Formula, Symmetry, Functional, Length of lattice vector a [angstrom], Lattice parameter b [angstrom], Unit-cell parameter c [angstrom]
barium palladium phosphide (BaPd8P2), C2/m, DFT (r2SCAN), 11.94, 4.072, 9.631